{"compound": "Ag2 Hf1 Ti1", "space_group": "#35", "method": "DFT (PBEsol)", "V/N [A^3/atom]": 17.6}
{"compound": "InGaPAs", "space_group": "P2221", "method": "DFT (r2SCAN)", "V/N [A^3/atom]": 24.2}
{"compound": "Ag3 Cu1 O8 Sc4", "space_group": "#166", "method": "hybrid DFT (HSE06)", "V/N [A^3/atom]": 13.7}
{"compound": "Co2 Cu6 Pd3 Pt5", "space_group": "#1", "method": "PET-OMat-S (machine-learned potential)", "V/N [A^3/atom]": 13.6}